First-principles data

Calculations on orthorhombic La2ZrO5 (space group Pnma) with r²SCAN yield a C11 of 193 GPa, a C12 of 106 GPa, a C13 of 93.2 GPa, a C22 of 261 GPa, a C23 of 121 GPa and a C33 of 218 GPa. With r²SCAN+U, we obtain for rhombohedral Fe3B7O13Cl (space group R3c) a C11 of 284 GPa, a C12 of 94.7 GPa, a C13 of 85.1 GPa, a C33 of 228 GPa, a C44 of 85.9 GPa and a C14 of -11.6 GPa. With r²SCAN, we obtain for Mg2TiGeN4 (space group Pmn21) a C44 of 81.0 GPa, a C55 of 79.8 GPa and a C66 of 59.7 GPa. With r²SCAN, we obtain for SrNiGe (space group Pnma) a C11 of 73.9 GPa, a C12 of 15.6 GPa, a C13 of 35.0 GPa, a C22 of 173 GPa, a C23 of 25.8 GPa and a C33 of 85.5 GPa. Calculations on cubic Ca6NbO8 (space group Fm-3m) with r²SCAN yield a C11 of 212 GPa, a C12 of 59.7 GPa and a C44 of 69.0 GPa. Calculations on monoclinic C2H5N4O3PZn (space group C2/c) with r²SCAN+rVV10 yield a C46 of -4.6 GPa. With r²SCAN, we obtain for HfTiRh2 (space group P4/mmm) a C11 of 245 GPa, a C12 of 151 GPa, a C13 of 178 GPa, a C33 of 249 GPa, a C44 of 51.6 GPa and a C66 of 40.7 GPa. Calculations on orthorhombic Ba2MgP2 (space group Cmc21) with r²SCAN+rVV10 yield a C44 of 23.4 GPa, a C55 of 33.0 GPa and a C66 of 30.1 GPa.